Relaxed structures from a DFT study of an In vacancy near the interface of HfO2 on In-terminated InAs(001)

They can include metastable forms and reference structures, such as a clean host or a free molecule. Learned potentials proposed many of the starting structures, and made any amorphous part.

A periodic cell (As40H2Hf42In47O95, charge +1), relaxed in r2SCAN:
226
Lattice="12.2171 0 0 0 12.2171 0 -0.5656 0.4822 28.2393" pbc="T T T"
In 5.905 3.284 0.237
In 11.739 3.179 0.331
In 8.597 7.188 0.523
In 9.308 11.886 0.466
In 2.652 6.785 0.819
In 2.872 12.156 0.877
As 7.483 4.869 1.675
As 7.294 10.872 1.759
As 10.483 1.554 1.872
As 4.501 1.67 1.917
As 1.141 4.845 1.911
As 4.632 8.03 1.87
As 1.33 10.525 2.257
In 8.816 8.994 2.916
In 8.929 3.273 3.238
In 2.86 3.198 3.3
In 5.931 6.203 3.338
As 11.925 6.28 3.374
In 5.941 0.147 3.466
In 12.008 12.245 3.479
In 3.014 9.12 3.615
As 10.33 10.578 4.66
As 10.638 4.701 4.811
As 7.485 7.724 4.838
As 1.375 1.626 4.851
As 7.536 1.694 4.884
As 4.381 4.688 4.851
As 1.294 7.475 4.91
As 4.476 10.796 5.026
In 9.026 6.223 6.348
In 11.946 9.206 6.272
In 8.991 12.206 6.316
In 2.872 0.113 6.433
In -0.11 3.122 6.417
In 5.929 3.169 6.381
In 2.879 6.074 6.501
In 6.027 9.234 6.461
As 10.523 1.554 7.831
As 1.331 10.694 7.816
As 4.375 1.677 7.928
As 7.459 4.722 7.87
As 4.404 7.714 7.902
As 10.514 7.721 7.918
As 1.296 4.665 8.035
As 7.516 10.774 7.988
In 9.014 3.157 9.319
In 2.877 9.232 9.437
In -0.18 12.22 9.363
In 5.893 12.321 9.406
In 2.864 3.164 9.522
In 5.927 6.227 9.46
In 12.014 6.271 9.537
In 9.026 9.203 9.522
As 7.469 1.667 10.813
As 1.273 1.582 10.902
As 4.426 10.75 10.946
As 10.411 4.727 10.951
As 4.334 4.791 11.01
As 7.425 7.726 11.046
As 10.663 10.66 10.995
As 1.346 7.799 11.064
In 8.953 12.213 12.203
In 6.007 3.264 12.324
In 11.937 3.14 12.379
In 2.845 12.296 12.376
In 8.935 6.222 12.614
In 5.967 9.312 12.61
In 2.811 6.294 12.657
In -0.004 9.327 12.794
As 4.502 1.637 13.664
As 10.218 1.665 13.732
As 1.25 4.548 14.008
As 7.733 10.756 13.957
As 7.328 4.673 14.136
As 10.581 7.627 14.168
As 4.295 7.936 14.183
As 1.519 11.047 14.25
In 6.018 12.337 15.123
In 3.113 3.15 15.232
In 11.819 0.427 15.318
In 8.523 2.73 15.493
In 11.54 5.525 15.507
In 5.594 6.09 15.51
In 9.438 9.376 15.771
In 3.232 9.717 15.951
O 11.082 10.776 16.008
O 10.075 4.142 16.118
O 3.914 4.898 16.073
O 5.136 10.819 16.234
O 6.669 1.698 16.444
O 2.738 1.714 16.622
O -0.149 2.009 16.785
H 8.173 9.306 16.938
O 9.414 1.721 17.171
O 1.565 9.253 17.304
O 10.867 8.363 17.549
O 8.408 6.544 17.644
O 11.778 5.373 17.684
O 5.603 6.341 17.66
Hf -0.262 10.125 17.721
Hf 10.701 3.239 17.827
O 4.12 9.057 17.82
Hf 1.452 1.714 18.022
Hf 3.858 5.294 18.085
Hf 5.659 10.382 18.191
Hf 5.82 1.826 18.272
O 4.679 3.371 18.322
O 0.787 11.95 18.261
Hf 10.216 6.72 18.483
O 7.511 11.411 18.483
O 4.885 12.304 18.518
O 2.264 3.923 18.566
O 10.103 10.905 18.562
O 2.283 6.548 18.701
Hf 9.058 0.507 18.768
Hf 7.066 6.824 19.003
O 6.891 8.898 18.999
O 9.726 4.608 19.147
Hf 2.565 8.689 19.089
O 0.092 3.111 19.206
O 7.532 2.045 19.267
Hf 0.754 5.182 19.442
O 10.009 2.137 19.642
O 2.568 1.284 19.688
O 0.461 9.632 19.653
Hf 8.629 9.971 19.69
O 2.898 10.6 19.774
O 9.004 7.774 19.85
O 11.739 6.878 19.951
O 4.337 5.124 20.07
O 7.216 5.089 20.093
O 4.323 7.934 20.203
Hf 3.434 3.238 20.264
Hf 8.451 3.512 20.321
O 5.34 10.482 20.263
Hf 1.217 11.537 20.371
O 5.014 1.923 20.458
Hf 4.231 12.146 20.488
O 11.72 12.561 20.544
O 8.982 11.852 20.672
O 2.114 4.945 21.003
Hf 11.529 2.394 21.1
O 1.816 7.875 21.113
Hf -0.087 8.43 21.238
O 10.212 9.551 21.177
O -0.313 4.565 21.41
Hf 3.442 6.536 21.426
O 6.867 7.328 21.466
Hf 5.605 8.931 21.514
O 7.669 9.791 21.701
O 1.244 2.565 21.801
O 2.623 12.2 21.844
O 5.789 12.382 21.938
O 9.71 3.249 21.997
Hf 8.864 7.991 22.003
Hf 10.523 11.544 22.029
O 6.97 3.315 22.052
O 8.862 5.875 22.056
O 0.377 10.482 22.119
O 3.713 2.969 22.321
Hf 6.888 5.337 22.32
O 4.986 5.649 22.527
Hf 5.499 2 22.616
O 10.84 7.464 22.631
O 11.204 1.187 22.71
Hf 10.538 5.118 22.823
O 4.203 8.08 22.802
Hf 1.393 4.505 22.9
Hf 2.303 1.499 23.214
O 5.571 10.126 23.239
Hf 7.144 11.438 23.202
O 2.712 5.91 23.338
O 8.989 12.354 23.266
Hf 9.781 1.975 23.93
O 0.057 5.669 23.852
O 10.732 10.582 23.921
O 8.587 8.065 23.966
O 4.074 1.086 24.09
O 6.698 1.113 24.131
O 11.076 3.533 24.157
Hf 0.666 10.589 24.246
O 1.039 0.429 24.35
O 1.767 3.181 24.366
O 6.846 5.421 24.361
Hf 4.527 6.21 24.435
Hf 4.227 9.308 24.563
O 9.811 5.768 24.708
O 0.371 8.592 24.661
O 2.646 10.54 24.709
Hf 10.583 7.851 24.793
O 8.415 3.091 24.948
O 7.823 10.59 24.959
O 5.746 7.876 25.077
O 3.186 7.669 25.315
O 4.153 4.573 25.417
O 10.603 0.998 25.483
Hf 11.583 4.825 25.719
Hf 7.491 8.64 25.701
Hf 9.743 11.2 25.714
Hf 8.188 4.99 25.899
Hf 7.054 1.86 25.981
O 9.695 9.123 26.044
O 5.02 10.563 25.988
Hf 3.914 12.381 25.992
Hf 1.322 7.426 26.11
O -0.14 11.107 26.054
Hf 0.347 1.125 26.192
O 1.347 5.347 26.192
Hf 2.588 3.737 26.308
O 11.533 6.84 26.253
O 2.439 1.58 26.438
O 8.266 0.508 26.678
O 5.296 1.327 26.729
O 8.065 6.849 26.723
O 0.14 3.12 26.825
O 6.899 3.692 26.974
O 9.996 4.508 27.032
H 2.709 6.691 27.515
O 6.886 9.066 27.599
O 0.998 8.638 27.699
O 10.083 11.086 27.784
O 3.447 11.49 27.815
O 0.48 0.486 28.032
O 3.387 4.146 28.025
In 5.172 10.221 28.147
In -0.103 10.497 28.084

A periodic cell (As40H2Hf42In47O95, charge +1), relaxed in r2SCAN:
226
Lattice="12.2171 0 0 0 12.2171 0 -0.5656 0.4822 28.2393" pbc="T T T"
In 5.856 3.159 0.164
In 11.724 3.128 0.299
In 8.611 6.82 0.384
In 9.296 11.825 0.492
In 2.632 6.783 0.835
In 2.91 11.98 0.999
As 7.353 4.812 1.644
As 10.695 7.785 1.709
As 1.024 4.851 1.809
As 7.363 10.74 1.831
As 10.481 1.514 1.856
As 4.479 1.628 1.932
As 4.491 8.115 1.994
As 1.352 10.363 2.402
In 8.864 3.228 3.17
In 2.842 3.285 3.225
In 5.884 6.277 3.275
As 11.895 6.301 3.336
In 8.99 9.15 3.275
In 5.955 0.1 3.449
In 12.111 0.067 3.444
In 2.878 8.894 4.037
As 10.46 4.765 4.651
As 1.359 1.76 4.823
As 4.295 4.838 4.804
As 10.366 10.867 4.83
As 7.435 1.765 4.86
As 7.385 7.814 4.86
As 4.432 10.85 5.01
In 2.836 6.705 6.058
In 5.851 3.315 6.332
In -0.122 3.37 6.306
In 8.954 6.3 6.28
In 2.904 0.263 6.365
In 8.957 0.263 6.414
In 6.006 9.401 6.513
In 11.766 9.625 6.63
As 1.39 5.04 7.723
As 10.585 1.783 7.829
As 7.437 4.803 7.848
As 4.365 1.804 7.913
As 4.425 7.82 7.903
As 10.475 7.767 7.897
As 1.425 10.887 7.902
As 7.536 10.924 8.013
In 9.015 3.289 9.325
In 2.835 3.432 9.332
In -0.168 0.201 9.394
In 5.876 0.228 9.414
In 5.925 6.314 9.442
In -0.145 6.346 9.466
In 2.929 9.306 9.473
In 9.019 9.312 9.528
As 1.325 1.806 10.837
As 7.476 1.774 10.806
As 10.441 4.849 10.924
As 4.321 4.888 10.984
As 7.427 7.81 11.036
As 1.345 7.88 11.049
As 10.683 10.772 10.968
As 4.435 10.864 10.967
In 8.946 12.297 12.187
In 2.83 0.219 12.338
In 5.987 3.348 12.311
In 11.932 3.239 12.369
In 8.946 6.307 12.603
In 2.802 6.368 12.649
In 5.971 9.39 12.615
In 0 9.409 12.776
As 4.516 1.7 13.667
As 10.232 1.727 13.72
As 7.754 10.822 13.949
As 1.259 4.61 14.014
As 7.341 4.73 14.124
As 10.608 7.676 14.159
As 4.307 7.981 14.179
As 1.533 11.125 14.214
In 6.01 12.365 15.122
In 3.101 3.175 15.24
In 11.813 0.447 15.302
In 8.518 2.756 15.491
In 11.537 5.551 15.514
In 5.59 6.116 15.513
In 9.442 9.405 15.753
In 3.23 9.745 15.943
O 11.093 10.792 16.007
O 10.079 4.152 16.121
O 3.92 4.914 16.08
O 5.14 10.832 16.226
O 6.67 1.715 16.445
O 2.736 1.718 16.613
O -0.143 2.001 16.784
H 8.165 9.293 16.901
O 9.414 1.716 17.16
O 1.572 9.255 17.288
O 10.877 8.349 17.548
O 8.417 6.525 17.643
O 11.787 5.359 17.687
O 5.605 6.339 17.665
Hf -0.259 10.116 17.716
Hf 10.707 3.227 17.822
O 4.122 9.053 17.81
Hf 1.458 1.696 18.023
Hf 3.865 5.282 18.097
Hf 5.666 10.368 18.182
Hf 5.826 1.812 18.279
O 4.685 3.357 18.33
O 0.794 11.935 18.266
Hf 10.224 6.706 18.482
O 7.517 11.395 18.476
O 4.891 12.287 18.517
O 2.272 3.908 18.57
O 10.103 10.879 18.555
O 2.287 6.533 18.708
Hf 9.068 0.487 18.757
Hf 7.076 6.806 19.002
O 6.903 8.883 18.979
O 9.735 4.587 19.149
Hf 2.571 8.672 19.08
O 0.101 3.084 19.204
O 7.543 2.016 19.266
Hf 0.757 5.155 19.448
O 10.02 2.112 19.63
O 2.578 1.271 19.69
O 0.464 9.607 19.65
Hf 8.63 9.952 19.691
O 2.899 10.581 19.77
O 9.006 7.752 19.851
O 11.74 6.853 19.955
O 4.344 5.108 20.079
O 7.219 5.054 20.077
O 4.316 7.917 20.201
Hf 3.443 3.212 20.27
Hf 8.464 3.48 20.319
O 5.341 10.454 20.256
Hf 1.217 11.505 20.383
O 5.023 1.895 20.459
Hf 4.231 12.121 20.485
O 11.714 12.521 20.537
O 8.987 11.826 20.666
O 2.121 4.911 21.007
Hf 11.538 2.355 21.097
O 1.811 7.851 21.117
Hf -0.088 8.405 21.242
O 10.21 9.522 21.183
O -0.304 4.53 21.396
Hf 3.432 6.518 21.43
O 6.857 7.3 21.443
Hf 5.596 8.907 21.517
O 7.666 9.759 21.701
O 1.243 2.521 21.816
O 2.623 12.168 21.846
O 5.785 12.341 21.939
O 9.724 3.207 21.988
O 6.963 3.272 22.036
Hf 8.857 7.953 22.001
Hf 10.526 11.504 22.033
O 8.85 5.835 22.05
O 0.38 10.446 22.131
O 3.715 2.919 22.329
Hf 6.867 5.297 22.278
O 4.975 5.631 22.528
Hf 5.498 1.957 22.624
O 10.831 7.427 22.628
O 11.228 1.136 22.709
Hf 10.537 5.076 22.803
O 4.185 8.065 22.799
Hf 1.394 4.46 22.898
Hf 2.298 1.445 23.245
Hf 7.146 11.396 23.204
O 2.709 5.869 23.345
O 5.576 10.085 23.262
O 8.993 12.319 23.267
O 0.055 5.626 23.845
O 10.742 10.553 23.937
Hf 9.835 1.905 23.954
O 8.572 8.022 23.965
O 4.064 1.03 24.117
O 6.675 1.04 24.139
O 11.096 3.486 24.136
O 6.828 5.326 24.322
Hf 0.66 10.539 24.281
O 1.78 3.143 24.363
Hf 4.514 6.144 24.445
O 1.027 12.592 24.387
Hf 4.228 9.252 24.581
O 9.813 5.702 24.679
O 0.363 8.535 24.664
Hf 10.571 7.788 24.795
O 2.66 10.506 24.764
O 8.409 2.99 24.915
O 7.826 10.548 24.966
O 5.744 7.811 25.072
O 3.181 7.613 25.32
O 4.139 4.518 25.444
O 10.626 0.933 25.517
Hf 11.584 4.763 25.707
Hf 7.476 8.606 25.697
Hf 9.753 11.141 25.741
Hf 8.175 4.883 25.821
Hf 7.057 1.777 25.979
O 9.684 9.063 26.046
O 5.054 10.459 26.041
Hf 3.922 12.299 26.034
Hf 1.314 7.369 26.112
O -0.14 11.022 26.103
O 1.336 5.289 26.2
O 11.522 6.776 26.249
Hf 0.371 1 26.276
Hf 2.556 3.664 26.313
O 2.436 1.491 26.446
O 8.055 6.748 26.585
O 5.296 1.285 26.748
O 8.267 12.653 26.695
O 0.149 3.029 26.816
O 6.898 3.62 26.948
O 9.982 4.43 26.99
H 2.718 6.653 27.55
O 1.004 8.599 27.682
O 6.933 8.884 27.669
O 10.08 11.041 27.805
O 3.526 11.434 27.876
O 3.334 4.077 28.034
O 0.533 12.548 28.119
In 5.211 10.087 28.208
In -0.159 10.362 28.181

A periodic cell (As40H2Hf42In47O95, net moment 1 μB), relaxed in r2SCAN:
226
Lattice="12.2171 0 0 0 12.2171 0 -0.5656 0.4822 28.2393" pbc="T T T"
In 11.736 3.183 0.337
In 5.907 3.271 0.264
In 8.634 7.176 0.502
In 9.293 11.874 0.481
In 2.655 6.783 0.824
In 2.868 12.13 0.903
As 7.496 4.866 1.666
As 7.307 10.835 1.783
As 10.485 1.548 1.872
As 4.493 1.655 1.925
As 1.144 4.846 1.908
As 4.639 8.026 1.868
As 1.311 10.509 2.272
In 8.98 8.981 2.883
In 8.92 3.265 3.238
In 2.867 3.201 3.303
In 5.966 6.216 3.343
As 11.918 6.284 3.371
In 5.954 0.135 3.462
In 12.012 12.258 3.495
In 3.018 9.113 3.616
As 10.346 10.607 4.694
As 4.394 4.698 4.84
As 10.632 4.699 4.811
As 7.523 7.764 4.809
As 1.382 1.639 4.86
As 7.535 1.688 4.892
As 1.291 7.478 4.91
As 4.476 10.794 5.025
In 9.016 6.236 6.335
In 11.957 9.22 6.282
In 9.005 12.225 6.337
In 2.879 0.116 6.435
In -0.109 3.139 6.422
In 5.931 3.173 6.374
In 6.045 9.234 6.448
In 2.886 6.077 6.493
As 10.531 1.575 7.848
As 1.341 10.703 7.829
As 4.383 1.681 7.93
As 7.462 4.728 7.866
As 4.41 7.724 7.894
As 10.516 7.723 7.916
As 1.309 4.673 8.039
As 7.517 10.781 7.991
In 9.02 3.175 9.322
In 2.886 9.237 9.438
In -0.174 12.232 9.367
In 5.895 12.323 9.407
In 2.872 3.167 9.524
In 5.928 6.233 9.451
In 12.019 6.278 9.533
In 9.027 9.207 9.515
As 7.473 1.675 10.811
As 1.28 1.589 10.909
As 10.416 4.739 10.957
As 4.342 4.795 11.012
As 7.427 7.728 11.044
As 10.667 10.662 10.993
As 4.43 10.754 10.954
As 1.35 7.804 11.066
In 8.966 12.226 12.195
In 6.016 3.272 12.326
In 11.942 3.148 12.377
In 2.849 12.299 12.378
In 8.94 6.231 12.615
In 5.968 9.307 12.606
In 2.815 6.296 12.654
In -0.002 9.333 12.792
As 4.504 1.646 13.664
As 10.223 1.673 13.735
As 7.728 10.773 13.946
As 1.248 4.558 14.012
As 7.333 4.681 14.144
As 10.581 7.641 14.174
As 4.297 7.938 14.188
As 1.524 11.05 14.255
In 6.013 12.345 15.126
In 3.106 3.151 15.229
In 11.827 0.43 15.313
In 8.52 2.731 15.492
In 11.535 5.533 15.509
In 5.591 6.089 15.512
In 9.412 9.418 15.726
In 3.231 9.719 15.948
O 11.076 10.784 16.009
O 10.072 4.145 16.123
O 3.91 4.897 16.079
O 5.142 10.821 16.236
O 6.663 1.696 16.454
O 2.736 1.715 16.624
O -0.15 2.011 16.787
H 8.207 9.304 16.954
O 9.412 1.721 17.171
O 1.562 9.252 17.304
O 8.405 6.538 17.647
O 10.88 8.357 17.563
O 11.776 5.37 17.69
O 5.597 6.342 17.666
Hf -0.272 10.116 17.715
Hf 10.698 3.238 17.827
O 4.116 9.059 17.82
Hf 1.45 1.711 18.022
Hf 3.855 5.292 18.087
Hf 5.655 10.382 18.191
Hf 5.815 1.825 18.277
O 4.675 3.37 18.326
O 0.787 11.95 18.262
Hf 10.214 6.719 18.483
O 7.508 11.409 18.479
O 4.879 12.303 18.521
O 2.26 3.922 18.568
O 10.102 10.906 18.56
O 2.28 6.548 18.703
Hf 9.055 0.505 18.765
Hf 7.064 6.821 19.004
O 6.886 8.897 18.996
Hf 2.56 8.689 19.087
O 0.09 3.107 19.208
O 9.724 4.603 19.151
O 7.528 2.041 19.27
Hf 0.749 5.179 19.444
O 10.006 2.133 19.642
O 2.566 1.284 19.689
O 0.457 9.632 19.652
Hf 8.627 9.968 19.684
O 9 7.773 19.847
O 2.895 10.598 19.777
O 11.735 6.874 19.956
O 4.334 5.122 20.072
O 7.211 5.083 20.09
O 4.32 7.934 20.2
Hf 3.428 3.236 20.267
Hf 8.448 3.509 20.322
O 5.336 10.482 20.264
Hf 1.212 11.534 20.368
O 5.009 1.921 20.461
Hf 4.225 12.144 20.491
O 11.716 12.559 20.541
O 8.978 11.847 20.665
O 2.111 4.944 21.003
Hf 11.526 2.392 21.099
O 1.811 7.876 21.111
Hf -0.091 8.431 21.238
O 10.208 9.549 21.174
O -0.315 4.561 21.408
Hf 3.437 6.537 21.423
O 6.863 7.325 21.46
Hf 5.602 8.93 21.513
O 7.666 9.787 21.695
O 1.243 2.562 21.799
O 2.616 12.2 21.844
O 5.781 12.379 21.941
O 9.708 3.247 21.995
Hf 8.86 7.989 21.999
Hf 10.517 11.544 22.026
O 6.964 3.311 22.051
O 8.857 5.871 22.052
O 0.372 10.478 22.118
O 3.709 2.97 22.324
Hf 6.882 5.334 22.318
O 4.981 5.652 22.524
Hf 5.492 1.997 22.621
O 10.836 7.461 22.628
O 11.206 1.184 22.708
Hf 10.533 5.115 22.821
O 4.196 8.082 22.797
Hf 1.389 4.503 22.899
Hf 2.296 1.496 23.22
O 5.569 10.121 23.239
Hf 7.14 11.439 23.207
O 8.978 12.365 23.245
O 2.706 5.911 23.334
O 0.053 5.667 23.85
Hf 9.783 1.969 23.931
O 10.725 10.596 23.919
O 8.585 8.066 23.958
O 4.067 1.082 24.089
O 6.689 1.106 24.134
O 11.077 3.529 24.151
Hf 0.654 10.586 24.25
O 1.031 0.425 24.352
O 1.762 3.181 24.363
O 6.84 5.41 24.354
Hf 4.518 6.207 24.432
Hf 4.221 9.306 24.563
O 9.809 5.76 24.7
O 0.358 8.588 24.661
O 2.638 10.535 24.706
Hf 10.574 7.84 24.795
O 8.41 3.081 24.937
O 7.825 10.592 24.954
O 5.736 7.87 25.072
O 3.176 7.667 25.31
O 4.145 4.568 25.407
O 10.601 0.993 25.483
Hf 11.58 4.817 25.718
Hf 7.481 8.636 25.697
Hf 9.74 11.198 25.727
Hf 8.181 4.979 25.896
Hf 7.053 1.855 25.986
O 9.693 9.119 26.039
O 5.015 10.558 25.986
Hf 3.909 12.375 25.999
Hf 1.314 7.422 26.113
O -0.148 11.098 26.059
Hf 0.347 1.12 26.2
O 1.343 5.343 26.192
Hf 2.587 3.734 26.311
O 11.526 6.831 26.254
O 2.434 1.579 26.427
O 8.266 0.503 26.682
O 5.295 1.319 26.725
O 8.062 6.846 26.679
O 0.136 3.114 26.823
O 6.899 3.686 26.968
O 9.992 4.502 27.026
H 2.705 6.693 27.513
O 6.896 9.068 27.586
O 0.992 8.634 27.699
O 10.078 11.085 27.787
O 3.446 11.489 27.817
O 3.393 4.138 28.019
O 0.487 12.69 28.033
In -0.112 10.489 28.096
In 5.188 10.227 28.157

A periodic cell (As40H2Hf42In47O95, charge -1, net moment 2 μB), relaxed in r2SCAN:
226
Lattice="12.2171 0 0 0 12.2171 0 -0.5656 0.4822 28.2393" pbc="T T T"
O 0.898 0.687 0.024
In 12.025 2.694 0.264
In 5.904 3.289 0.265
In 8.566 6.902 0.427
In 9.287 11.893 0.469
In 2.851 0.076 0.79
In 2.661 6.633 0.863
As 10.607 8.031 1.592
As 1.275 4.526 1.694
As 7.404 4.893 1.743
As 7.348 10.775 1.794
As 10.337 1.613 1.875
As 4.574 1.657 1.941
As 4.499 8.078 1.926
As 1.317 10.673 2.112
In 2.918 3.196 3.332
In 9.004 9.275 3.317
In 11.98 0.137 3.392
In 8.991 3.413 3.396
In 5.887 6.329 3.364
In 6.011 0.122 3.47
In 2.852 9.22 3.677
As 10.758 4.983 4.559
As 1.132 7.513 4.668
As 1.337 1.698 4.855
As 7.503 1.754 4.887
As 4.346 4.797 4.878
As 7.492 7.78 4.887
As 10.464 10.82 4.911
As 4.45 10.862 4.995
In 11.972 3.335 6.242
In 9.112 6.181 6.257
In -0.108 9.196 6.27
In 2.852 0.188 6.413
In 8.989 0.178 6.422
In 5.905 3.256 6.371
In 2.74 6.335 6.354
In 5.988 9.303 6.455
As 4.362 1.744 7.922
As 10.571 1.72 7.858
As 1.289 4.757 7.927
As 7.466 4.796 7.853
As 4.384 7.768 7.895
As 10.514 7.774 7.87
As 1.355 10.78 7.863
As 7.5 10.845 7.985
In 9.008 3.252 9.321
In -0.174 12.316 9.349
In 5.876 0.164 9.393
In 2.825 3.263 9.446
In 5.916 6.279 9.424
In 2.893 9.298 9.438
In 12.015 6.315 9.464
In 9.031 9.246 9.468
As 7.467 1.725 10.802
As 1.283 1.667 10.9
As 4.325 4.834 10.991
As 10.422 4.802 10.955
As 1.343 7.834 11.042
As 7.427 7.772 11.024
As 10.663 10.711 10.963
As 4.431 10.809 10.967
In 8.961 12.266 12.166
In 5.997 3.309 12.309
In 11.93 3.197 12.371
In 2.833 12.354 12.367
In 2.805 6.331 12.63
In 8.932 6.273 12.599
In 5.967 9.338 12.589
In -0.01 9.358 12.751
As 4.501 1.677 13.669
As 10.228 1.689 13.731
As 7.73 10.81 13.925
As 1.242 4.594 14.017
As 7.343 4.692 14.134
As 10.577 7.667 14.172
As 4.301 7.956 14.178
As 1.519 11.065 14.239
In 6.005 12.358 15.115
In 3.085 3.164 15.232
In 11.825 0.431 15.306
In 8.525 2.725 15.494
In 11.521 5.549 15.514
In 5.596 6.097 15.492
In 9.394 9.455 15.694
In 3.232 9.728 15.94
O 11.062 10.803 16.04
O 10.074 4.139 16.131
O 3.913 4.909 16.066
O 5.159 10.815 16.226
O 6.684 1.697 16.448
O 2.723 1.711 16.614
O -0.149 2.004 16.788
H 8.21 9.322 16.943
O 9.418 1.701 17.189
O 1.563 9.261 17.309
O 10.896 8.353 17.581
O 11.782 5.372 17.694
O 5.609 6.343 17.652
O 8.422 6.538 17.659
Hf -0.276 10.114 17.732
Hf 10.704 3.227 17.828
O 4.123 9.06 17.812
Hf 1.449 1.696 18.027
Hf 3.859 5.299 18.07
Hf 5.674 10.371 18.18
Hf 5.835 1.821 18.275
O 4.693 3.369 18.304
O 0.782 11.947 18.291
O 2.271 3.925 18.549
Hf 10.229 6.722 18.502
O 7.523 11.405 18.528
O 4.897 12.293 18.494
O 10.112 10.898 18.614
O 2.285 6.548 18.696
Hf 9.075 0.499 18.801
Hf 7.068 6.811 19.002
O 6.901 8.89 19.002
Hf 2.568 8.683 19.08
O 0.102 3.092 19.208
O 9.741 4.596 19.154
O 7.548 2.034 19.272
Hf 0.756 5.162 19.443
O 10.023 2.125 19.648
O 2.595 1.302 19.68
O 0.453 9.617 19.674
Hf 8.63 9.965 19.724
O 2.89 10.598 19.752
O 9.015 7.784 19.863
O 4.351 5.126 20.049
O 11.746 6.865 19.977
O 7.224 5.078 20.078
Hf 3.464 3.229 20.233
O 4.328 7.921 20.185
O 5.326 10.463 20.246
Hf 8.458 3.509 20.325
O 5.041 1.904 20.426
Hf 1.209 11.5 20.402
Hf 4.227 12.136 20.461
O 11.72 12.528 20.578
O 8.992 11.855 20.742
O 2.129 4.916 20.989
Hf 11.525 2.382 21.11
O 1.827 7.865 21.113
O 10.212 9.541 21.237
Hf -0.071 8.419 21.27
O -0.305 4.545 21.394
Hf 3.449 6.519 21.413
O 6.868 7.312 21.472
Hf 5.601 8.913 21.502
O 7.661 9.775 21.698
O 1.22 2.528 21.822
O 2.634 12.175 21.824
O 5.795 12.355 21.902
O 9.711 3.243 21.992
O 6.962 3.296 22.032
O 8.869 5.86 22.043
Hf 8.865 7.965 22.017
Hf 10.556 11.516 22.088
O 0.387 10.451 22.168
O 3.721 2.932 22.277
Hf 6.893 5.312 22.339
O 4.987 5.624 22.509
Hf 5.498 1.971 22.599
O 11.169 1.174 22.712
O 10.848 7.454 22.654
Hf 10.547 5.1 22.818
O 4.204 8.069 22.776
Hf 1.403 4.476 22.885
Hf 2.309 1.462 23.222
O 5.571 10.111 23.237
Hf 7.138 11.417 23.166
O 2.718 5.891 23.316
O 9.021 12.262 23.41
O 0.071 5.64 23.837
Hf 9.819 1.948 23.991
O 8.59 8.065 23.973
O 10.823 10.62 24.049
O 4.078 1.058 24.08
O 6.689 1.07 24.089
O 11.079 3.516 24.135
O 1.003 0.419 24.328
O 1.861 3.167 24.317
O 6.842 5.353 24.346
Hf 4.518 6.146 24.429
Hf 0.71 10.586 24.369
Hf 4.248 9.255 24.561
O 9.817 5.749 24.683
O 0.377 8.583 24.712
O 2.727 10.578 24.7
Hf 10.581 7.832 24.815
O 8.369 3.035 24.883
O 7.743 10.544 24.966
O 5.75 7.816 25.05
O 3.183 7.644 25.287
O 4.129 4.529 25.402
O 10.629 0.95 25.527
Hf 11.571 4.812 25.727
Hf 7.459 8.586 25.726
Hf 9.599 11.204 25.667
Hf 8.244 4.878 25.902
Hf 6.996 1.829 25.957
O 9.684 9.134 26.042
Hf 3.9 12.255 25.992
Hf 1.341 7.371 26.134
O 5.024 10.436 26.052
O 1.365 5.338 26.186
Hf 0.351 1.016 26.275
Hf 2.538 3.671 26.293
O 11.52 6.821 26.264
O 0.218 11.12 26.313
O 2.425 1.463 26.448
O 8.218 0.496 26.65
O 0.247 3.121 26.58
O 8.074 6.766 26.615
O 5.277 1.24 26.685
O 6.894 3.644 26.972
O 10.008 4.339 26.957
H 2.792 6.706 27.51
O 6.875 8.909 27.646
O 10.077 11.169 27.682
O 0.988 8.489 27.756
O 3.461 11.492 27.841
O 3.388 4.064 27.979
In -0.353 10.104 28.198
In 5.138 10.104 28.23
